Formula  System  Theory  Remark  Result
gaseous Ni(EtCp)F  name: (ethylcyclopentadienyl)fluoronickel  B2GP-PLYP-D3(BJ)//ωB97X-D3(BJ)  the singlet is spin-contaminated, so the true gap is probably about twice this  ΔE(triplet → singlet) excluding zero-point energy 0.55 eV
otherwise H-covered Si(110)  reaction C2H2(g) → C2H2* (addition to dangling bonds; one C atom bonds to each site) at two top atoms that surface each other across a trough (bare Si and bare Si), 1.25 nm² cell  r2SCAN+rVV10  -  distance between C and Si at the transition state, the shorter of two bonds the reaction forms 2.71 Å; TS bond distance C-Si, longer of the two bonds formed in the reaction 5.04 Å; lower bound on the imaginary frequency of the transition state 184 cm-1
the gas-phase dissociative ionization e⁻ + HfCl4(CO) → HfCl3(CO)⁺ + Cl + 2 e⁻  -  B2GP-PLYP-D3(BJ)//ωB97X-D3(BJ)  not checked against measurements  thermodynamic threshold energy at 0 K 11.80 eV
borophosphosilicate glass (Si₂₈B₆P₄O₇₅, B:P:Si = 3:2:14)  reaction B-O + H2O → B-OH + H-O of one molecule with one B-O bond, at one 1.37 Å bond picked for a low transition state, with the attacked B bonded to 3 O, and the leaving O to 1 B and 1 Si at an angle of 123° to the bond, at the transition state  r2SCAN+rVV10  the glass is a bond-switching model  imaginary frequency (rest of the glass fixed) 1115 cm-1; distance between the attacked B and the leaving O 1.69 Å; separation between the B under attack and the incoming molecule's O 1.45 Å; internuclear distance r from the transferred H to the O of the attacking molecule 1.27 Å; distance d(O–H) between the leaving and transferred atoms 1.17 Å
three-pulse thermal ALD process for Mo₃Si with MoF₅ first, Si₂Cl₆ second and H₂ third on Si-terminated Mo₃Si(110)  doses: 10 Pa for 2 s then 100 Pa for 10 s then 100 Pa for 10 s, with 5 s purges  a mean-field microkinetic model on optB88-vdW//rev-vdW-DF2 (worse than guessing on published processes)  this model missed its lab check; growth from the precursor alone may be false; saturation is unsure, as dense layers rebuild the surface; no growth of Mo3Si; that may be false, as this functional puts deposition too far uphill; the outcome rests on a by-product's vapour pressure, which is very unsure; a gap in growth may be false, as a full layer can jam in the model  net Mo loading per cycle at T = 200 °C 0.0094 atoms/nm²; net Si loading per cycle at T = 200 °C 0.00 atoms/nm²
β-Si₃N₄(0001) surface with 6.0 NH₂/nm² and 6.0 NH/nm²  reaction N-AlMe2* + NH3 + NH3 → N-AlMe(NH2)* + CH4 + NH3 (co-reactant's ligand exchange; following N-H* + AlMe3 → N-AlMe2* + CH4; the grafted Al is bonded to one N and two NH2 of the surface), 1.50 nm² surface cell  r2SCAN+rVV10  -  q_B(reacting Al, TS) 2.47 e; q_B(reacting C, TS) -0.61 e
pristine TiN(100)  reaction Ta(NMe2)5 → C10H29N5Ta* + H* (by C-H scission, with the H going to the surface's N; Ta(NMe2)5 = pentakis(dimethylamido)tantalum), 1.16 nm² supercell  r2SCAN+rVV10  not checked against measurements  reaction energy from the separated reactants to the adsorbed products -1.29 eV
SiFI₃* → SiFI₂* + I* on the Si-terminated TaSi₂(101̄2) surface  -  rev-vdW-DF2  -  d_TS(Si-I), breaking bond 2.68 Å; rigid-slab imaginary frequency at the first-order saddle point, given as a positive number 24 cm-1; net Bader charge of the adsorbate at the transition state -0.21 e; ZPE correction to the forward barrier -0.02 eV